Calculated properties

BEEF-vdW on rev-vdW-DF2 geometries predicts that an ordered monolayer of the thiol C6H6S (R-SH → RS* + H*, R = phenyl, H* on a surface anion) on bare tetragonal SrTiO3(001), SrO-ended (remark: not checked against measurements; a small difference, which magnifies errors) has a reaction energy per added molecule (on going from 2.20 to 3.30 per nm², negative if favourable) of -0.8 eV.

rev-vdW-DF2 predicts that an ordered monolayer of the amine C6H7N (R-NH2 → RNH2*, R = phenyl) on clean Au(111) (remark: not checked against measurements; without the herringbone reconstruction; a small difference, which magnifies errors; at one density or more, not every molecule is bonded to the surface) has a reaction energy per added molecule (on going from 3.43 to 3.92 per nm², negative if favourable) of -1.6 eV.

r2SCAN+rVV10 on rev-vdW-DF2 geometries gives an ordered monolayer of the amine C4H11N (R-NH2 → RNH2*, R = butyl) on pristine NiAl(110) (remark: not checked against measurements; a small difference, which magnifies errors) a reaction energy per added molecule (on going from 3.46 to 4.33 per nm², negative if favourable) of -0.6 eV.

BEEF-vdW on rev-vdW-DF2 geometries predicts that an ordered monolayer of the phosphonic acid C7H9O3P (R-PO(OH)2 → RPO3H* + ½ H2, R = benzyl) on bare Al(111) (remark: not checked against measurements; a thicker slab binds a little more weakly; a small difference, which magnifies errors) has a reaction energy per added molecule (on going from 3.63 to 4.15 per nm², negative if favourable) of -1.6 eV and a reaction energy per added molecule (on going from 4.15 to 4.84 per nm², negative if favourable) of -0.3 eV.

BEEF-vdW on rev-vdW-DF2 geometries predicts that an ordered monolayer of the thiol C11H22S (R-SH → RS* + ½ H2, R = undec-10-enyl) on clean Ir(111) (remark: not checked against measurements; a thicker slab probably binds a little more strongly; a small difference, which magnifies errors) has a reaction energy per added molecule (on going from 3.93 to 4.49 per nm², negative if favourable) of -1.6 eV and a reaction energy per added molecule (on going from 4.49 to 5.24 per nm², negative if favourable) of -1.5 eV.

BEEF-vdW on rev-vdW-DF2 geometries gives an ordered monolayer of the amine C10H6F17N (R-NH2 → RNH2*, R = 1H,1H,2H,2H-perfluorodecyl) on bare β-Ga2O3(010) (remark: not checked against measurements; the uncoated surface has a lower, rebuilt form; a small difference, which magnifies errors) a reaction energy per added molecule (on going from 1.46 to 2.91 per nm², negative if favourable) of -1.9 eV.

r2SCAN+rVV10 on rev-vdW-DF2 geometries predicts that an ordered monolayer of the phosphonic acid C12H11O3P (R-PO(OH)2 → RPO3H* + ½ H2, R = biphenyl-4-yl) on bare Cu(100) (remark: not checked against measurements; a small difference, which magnifies errors) has a reaction energy per added molecule (on going from 3.94 to 4.51 per nm², negative if favourable) of -1.9 eV.

optB88-vdW on rev-vdW-DF2 geometries gives an ordered monolayer of the carboxylic acid C13H23F3O2 (R-COOH → RCOO* + ½ H2, R = 12,12,12-trifluorododecyl) on clean Ta(110) (remark: not checked against measurements; a small difference, which magnifies errors; at one density or more, a carboxylate has bent over, and binds through its carbon too) a reaction energy per added molecule (on going from 3.26 to 3.72 per nm², negative if favourable) of -3.2 eV and a reaction energy per added molecule (on going from 3.72 to 4.35 per nm², negative if favourable) of -3.6 eV.

BEEF-vdW on rev-vdW-DF2 geometries gives an ordered monolayer of the phosphonic acid C2H7O3P (R-PO(OH)2 → RPO3H* + H*, R = ethyl, H* on a surface anion) on pristine AlN(10-10) (remark: not checked against measurements; a small difference, which magnifies errors; at one density or more, protons moved, so the layer isn't quite the equation's product) a reaction energy per added molecule (on going from 2.59 to 3.24 per nm², negative if favourable) of -6.8 eV.

optB88-vdW on rev-vdW-DF2 geometries predicts that an ordered monolayer of the carboxylic acid C13H26O2 (R-COOH → RCOO* + H*, R = dodecyl, H* on a surface anion) on bare TiO2(110) in the rutile structure (remark: not checked against measurements; sensitive to the slab's thickness; a small difference, which magnifies errors) has a reaction energy per added molecule (on going from 2.61 to 3.49 per nm², negative if favourable) of -2.9 eV.

optB88-vdW on rev-vdW-DF2 geometries predicts that an ordered monolayer of C6H6O (R-OH → RO* + ½ H2, R = phenyl) on pristine TiN(100) (remark: not checked against measurements; a small difference, which magnifies errors; at one density or more, a ring has leant over, and binds through its carbons) has a reaction energy per added molecule (on going from 3.20 to 3.74 per nm², negative if favourable) of -0.9 eV.

rev-vdW-DF2 predicts that an ordered monolayer of the thiol C11H24S (R-SH → RS* + ½ H2, R = undecyl) on pristine RuAl(110) (remark: not checked against measurements; r2SCAN+rVV10's magnetism here may be an artefact; a small difference, which magnifies errors) has a reaction energy per added molecule (on going from 3.19 to 3.99 per nm², negative if favourable) of -3.2 eV and a reaction energy per added molecule (on going from 3.99 to 5.32 per nm², negative if favourable) of -2.3 eV.

rev-vdW-DF2 predicts that an ordered monolayer of the phosphonic acid C12H27O3P (R-PO(OH)2 → RPO3H* + ½ H2, R = dodecyl) on clean Pt(111) (remark: not checked against measurements; a small difference, which magnifies errors) has a reaction energy per added molecule (on going from 3.75 to 4.28 per nm², negative if favourable) of -1.1 eV.

rev-vdW-DF2 predicts that an ordered monolayer of the carboxylic acid C12H24O3 (R-COOH → RCOO* + ½ H2, R = 11-hydroxyundecyl) on clean Ag(111) (remark: not checked against measurements; a small difference, which magnifies errors) has a reaction energy per added molecule (on going from 3.97 to 4.63 per nm², negative if favourable) of -0.9 eV and a reaction energy per added molecule (on going from 4.63 to 5.56 per nm², negative if favourable) of -1.9 eV.

rev-vdW-DF2 predicts that an ordered monolayer of the phosphonic acid C7H9O3P (R-PO(OH)2 → RPO3H* + H*, R = benzyl, H* on a surface anion) on clean (001) surface of monoclinic HfO2 (remark: not checked against measurements; the surface may rebuild to a lower form; a small difference, which magnifies errors; at one density or more, includes a rearrangement of the surface; at one density or more, protons moved, so the layer isn't quite the equation's product) has a reaction energy per added molecule (on going from 2.53 to 3.79 per nm², negative if favourable) of -2.8 eV.